DFT results

H interstitial in amorphous Ga-Zn-O (Ga:Zn = 5:1) (S2 (174-atom structural model)) was studied in r2SCAN + transition-state theory (remark: a learned potential made the glass; not checked against measurements), where its D(H⁺)/D(D⁺) at 100 °C equals 1.2, its D(H⁺)/D(D⁺) at 200 °C equals 1.2, its D(H⁺)/D(D⁺) at 300 °C equals 1.2 and its D(H⁺)/D(D⁺) at 400 °C equals 1.2.
H_i in low-density a-InGaZnO4 (ρ = 5.53 g/cm³) (S4 (168-atom structural model)) was studied in r2SCAN + transition-state theory (remark: a learned potential made the glass; not checked against measurements), where its D(H⁺)/D(D⁺) at 100 °C equals 2.0, its D(H⁺)/D(D⁺) at 200 °C equals 1.7, its D(H⁺)/D(D⁺) at 300 °C equals 1.5 and its D(H⁺)/D(D⁺) at 400 °C equals 1.4.